| crystal | system | method | remark | intrinsic coercive field from max. dE/dP along the path, forward switching [MV/cm] | backward-switching intrinsic E_c, from the steepest gradient of the energy–polarization path [MV/cm] |
|---|---|---|---|---|---|
| wurtzite ZnS with 25% Ca on the cation sublattice | stress-free, one quasi-random Zn36Ca12S48 cell, uniform polarization reversal through the layered hexagonal structure | r2SCAN+rVV10 | this method missed its lab check; real films switch at far lower fields | 23.8 | 21.2 |
| polar orthorhombic (Pca21) Hf0.5Zr0.5O2 with N on 3.12% of the anion sites and compensating vacancies on 1.56% of the O sites | (111) film at +2% biaxial strain, one quasi-random Hf16Zr16O61N2 cell, uniform polarization reversal with oxygen crossing the cation planes, through Pbcm | DFT-LDA | the same calculation in r2SCAN+rVV10 missed its lab check; real films switch at far lower fields | 19.9 | 18.4 |
| wurtzite ZnO co-doped with Li (4.17% of cation sites) and Y (4.17% of cation sites) | stress-free, one quasi-random Zn44Li2Y2O48 cell, uniform polarization reversal through the layered hexagonal structure | r2SCAN+rVV10 | this method missed its lab check; real films switch at far lower fields | 14.2 | 14.5 |
| wurtzite AlN co-doped with Sr (8.33% of cation sites) and Sn (8.33% of cation sites) | stress-free, one quasi-random Al40Sr4Sn4N48 cell, uniform polarization reversal through the layered hexagonal structure | DFT-LDA | the same calculation in r2SCAN+rVV10 missed its lab check; real films switch at far lower fields | 29.7 | 28.5 |
| Sr-doped, O-deficient Pca2_1 ZrO₂ with Sr on 3.12% of cation sites and O vacancies on 1.56% (charge-compensating) plus 3.12% (uncompensated) of the O sites | stress-free, one quasi-random Zr31SrO61 cell, uniform polarization reversal through the tetragonal structure | r2SCAN+rVV10 | this method missed its lab check; real films switch at far lower fields | 7.5 | 4.1 |
| wurtzite-type Al₀.₇₅Sc₀.₂₅N containing Hf at 6.25% of cation sites and charge-balancing cation vacancies at 2.08% of cation sites | (0001) film at 0% biaxial strain, one quasi-random Al32Sc12Hf3N48 cell, uniform polarization reversal through the layered hexagonal structure | r2SCAN+rVV10 | this method missed its lab check; real films switch at far lower fields | 20.3 | 19.7 |
| ZrO₂:(Al,W) in the polar Pca2₁ phase, on 6.25% and 3.12% of cation sites respectively | stress-free, one quasi-random Zr29Al2WO64 cell, uniform polarization reversal through the tetragonal structure | GGA-PBEsol | the same calculation in r2SCAN+rVV10 missed its lab check; the tetragonal structure is distorted; real films switch at far lower fields | 8.5 | 6.6 |
| polar orthorhombic (Pca21) ZrO₂ | (101) film at +2% biaxial strain, uniform polarization reversal with the polar and spacer layers swapping roles | DFT-LDA | the same calculation in r2SCAN+rVV10 missed its lab check; real films switch at far lower fields | 7.9 | 7.8 |
| HfO₂ (polar orthorhombic Pca2₁) doped with Sc on 12.5% of the cation sublattice and charge-balanced by vacancies on 3.12% of O sites | (001) film at -2% biaxial strain, one quasi-random Hf28Sc4O62 cell, uniform polarization reversal through the tetragonal structure | r²SCAN | the same calculation in r2SCAN+rVV10 missed its lab check; the tetragonal structure is distorted; real films switch at far lower fields | 20.0 | 11.4 |
| polar orthorhombic (Pca21) HfO2 with Sc on 6.25% of the cation sites and P on 6.25% of the cation sites | stress-free, one quasi-random Hf28Sc2P2O64 cell, uniform polarization reversal with oxygen crossing the cation planes, through Pbcm | r2SCAN+rVV10 | this method missed its lab check; real films switch at far lower fields | 34.3 | 42.4 |
| wurtzite ZnO with Ga on 4.17% of the cation sites and compensating vacancies on 2.08% of the cation sites | stress-free, one quasi-random Zn45Ga2O48 cell, uniform polarization reversal through the layered hexagonal structure | r2SCAN+rVV10 | this method missed its lab check; real films switch at far lower fields | 16.6 | 14.9 |
| wurtzite GaN co-doped with Mg (8.33% of cation sites) and Sn (8.33% of cation sites) | stress-free, one quasi-random Ga40Mg4Sn4N48 cell, uniform polarization reversal through the layered hexagonal structure | r²SCAN | the same calculation in r2SCAN+rVV10 missed its lab check; real films switch at far lower fields | 35.4 | 34.2 |
| wurtzite Al₀.₇₅Sc₀.₂₅N with Si on 8.33% of the cation sites and C on 8.33% of the anion sites | stress-free, one quasi-random Al32Sc12Si4C4N44 cell, uniform polarization reversal through the layered hexagonal structure | r2SCAN+rVV10 | this method missed its lab check; real films switch at far lower fields | 18.5 | 17.6 |
| cerium-doped ZrO₂ in the polar Pca2_1 phase, Ce on 12.5% of cation sites | (111) film at +2% biaxial strain, one quasi-random Zr28Ce4O64 cell, uniform polarization reversal through the tetragonal structure | GGA-PBEsol | the same calculation in r2SCAN+rVV10 missed its lab check; probably an upper bound; real films switch at far lower fields | 4.7 | 4.5 |
| polar orthorhombic (Pca21) HfO2 with Ho on 6.25% of the cation sites and compensating vacancies on 1.56% of the O sites | stress-free, one quasi-random Hf30Ho2O63 cell, uniform polarization reversal through the tetragonal structure | DFT-LDA | the same calculation in r2SCAN+rVV10 missed its lab check; the tetragonal structure is distorted; real films switch at far lower fields | 16.9 | 12.3 |
| ZrO₂ (polar orthorhombic Pca2₁) doped with In on 6.25% of the cation sublattice and charge-balanced by vacancies on 1.56% of O sites | (111) film at 0% biaxial strain, one quasi-random Zr30In2O63 cell, uniform polarization reversal through the tetragonal structure | r²SCAN | the same calculation in r2SCAN+rVV10 missed its lab check; real films switch at far lower fields | 7.9 | 8.5 |
| polar orthorhombic (Pca21) Hf0.25Zr0.75O2 with Si on 3.12% of the cation sites | stress-free, one quasi-random Zr24Hf7SiO64 cell, uniform polarization reversal with the polar and spacer layers swapping roles | r²SCAN | the same calculation in r2SCAN+rVV10 missed its lab check; another path to the same state is lower; real films switch at far lower fields | 10.8 | 11.1 |
| polar orthorhombic (Pca21) HfO2 with La on 3.12% of the cation sites and V on 3.12% of the cation sites | stress-free, one quasi-random Hf30LaVO64 cell, uniform polarization reversal with the polar and spacer layers swapping roles | GGA-PBEsol | the same calculation in r2SCAN+rVV10 missed its lab check; another path to the same state is lower; real films switch at far lower fields | 12.5 | 13.9 |
| Hf₀.₅Zr₀.₅O₂ (polar orthorhombic Pca2₁) doped with Sr on 3.12% of the cation sublattice and charge-balanced by vacancies on 1.56% of O sites | (001) film at +1% biaxial strain, one quasi-random Zr16Hf15SrO63 cell, uniform polarization reversal with the polar and spacer layers swapping roles | DFT-LDA | the same calculation in r2SCAN+rVV10 missed its lab check; real films switch at far lower fields | 19.2 | 13.9 |
| Hf₀.₅Zr₀.₅O₂ (polar orthorhombic Pca2₁) doped with Sr on 6.25% of the cation sublattice and charge-balanced by vacancies on 3.12% of O sites | (001) film at -2% biaxial strain, one quasi-random Hf15Zr15Sr2O62 cell, uniform polarization reversal with the polar and spacer layers swapping roles | r2SCAN+rVV10 | this method missed its lab check; real films switch at far lower fields | 7.8 | 1.9 |
| Hf₀.₅Zr₀.₅O₂:(La,Ta) in the polar Pca2₁ phase, on 6.25% and 6.25% of cation sites respectively | (001) film at +2% biaxial strain, one quasi-random Hf14Zr14La2Ta2O64 cell, uniform polarization reversal with the polar and spacer layers swapping roles | r²SCAN | the same calculation in r2SCAN+rVV10 missed its lab check; real films switch at far lower fields | 19.4 | 19.8 |
| polar orthorhombic (Pca21) HfO2 with La on 6.25% of the cation sites and compensating vacancies on 1.56% of the O sites | (001) film at +1% biaxial strain, one quasi-random Hf30La2O63 cell, uniform polarization reversal with oxygen crossing the cation planes, through Pbcm | GGA-PBEsol | the same calculation in r2SCAN+rVV10 missed its lab check; real films switch at far lower fields | 17.5 | 17.5 |
| wurtzite GaN co-doped with Mg (16.7% of cation sites) and Ge (16.7% of cation sites) | stress-free, one quasi-random Ga32Mg8Ge8N48 cell, uniform polarization reversal through the layered hexagonal structure | DFT-LDA | the same calculation in r2SCAN+rVV10 missed its lab check; real films switch at far lower fields | 39.3 | 39.5 |
| La- and H-doped o-HfO₂ (Pca2₁), La on 6.25% of cation sites and H on 3.12% of anion sites | stress-free, one quasi-random Hf30La2O62H2 cell, uniform polarization reversal with the polar and spacer layers swapping roles | GGA-PBEsol | the same calculation in r2SCAN+rVV10 missed its lab check; real films switch at far lower fields | 15.2 | 11.0 |
| polar orthorhombic (Pca21) Hf0.5Zr0.5O2 with uncompensated vacancies on 1.56% of the O sites | (111) film at 0% biaxial strain, one quasi-random Hf16Zr16O63 cell, uniform polarization reversal with oxygen crossing the cation planes, through Pbcm | DFT-LDA | the same calculation in r2SCAN+rVV10 missed its lab check; real films switch at far lower fields | 16.0 | 16.3 |
| HfO₂ in the polar orthorhombic Pca2_1 structure with S substituted on 3.12% of the anion sites | stress-free, Hf32O62S2 cell, uniform polarization reversal with oxygen crossing the cation planes, through Pbcm | GGA-PBEsol | the same calculation in r2SCAN+rVV10 missed its lab check; real films switch at far lower fields | 14.4 | 14.4 |
| Al,Ti-codoped polar orthorhombic (Pca2_1) Hf₀.₅Zr₀.₅O₂ with Al on 6.25% and Ti on 3.12% of the cation sites and compensating vacancies on 1.56% of the O sites | stress-free, one quasi-random Zr15Hf14Al2TiO63 cell, uniform polarization reversal with oxygen crossing the cation planes, through Pbcm | r2SCAN+rVV10 | this method missed its lab check; real films switch at far lower fields | 15.9 | 15.0 |
| Hf₀.₅Zr₀.₅O₂:(La,P) in the polar Pca2₁ phase, on 6.25% and 6.25% of cation sites respectively | stress-free, one quasi-random Hf14Zr14La2P2O64 cell, uniform polarization reversal with the polar and spacer layers swapping roles | GGA-PBEsol | the same calculation in r2SCAN+rVV10 missed its lab check; the polar phase is strongly distorted; a more distorted form of the stress-free polar phase is lower; real films switch at far lower fields | 33.4 | 27.1 |